Calculated properties

1. lanthanum copper sulfide LaCuS2 in P3m1, under +1.5% shear between [0001] and [1-100]: optB86b-vdW theoretical smallest direct gap 1.808 eV
2. CaK2GeO4 in I-4: hybrid DFT (HSE06) theoretical smallest direct gap 5.124 eV
3. wurtzite BAs in P6_3mc, (10-10) in-plane biaxial strain of -0.5%: hybrid DFT (HSE06) theoretical smallest direct gap 2.972 eV [experiment: unstrained BAs (F-43m): smallest direct gap 4.12 eV (298 K, ellipsometry)]
4. ordered Ga0.5Al0.5P0.75Sb0.25 in C2, at 3 GPa: hybrid DFT (HSE06) theoretical smallest direct gap 1.736 eV
5. titanium platinum oxide TiPt2O6 in P-31m: TASK theoretical smallest direct gap 1.306 eV
6. Cd3S2Se in Cmc2_1: HSEsol theoretical smallest direct gap 1.836 eV
7. lanthanum scandium indium oxide LaScIn2O6 in R-3, uniaxially strained by +0.8% along [11-20]: DFT (r2SCAN) theoretical smallest direct gap 3.461 eV
8. 4H-SnS2, under +3.6% shear between [0001] and [1-100]: HSE06+D3 theoretical smallest direct gap 2.533 eV, total energy per atom referenced to zero strain 0.512 meV atom⁻¹, shear stress 0.195 GPa [experiment: unstrained SnS2 (CdI2 type, P-3m1): smallest direct gap 2.88 eV (single crystal, forbidden direct transitions, optical absorption)]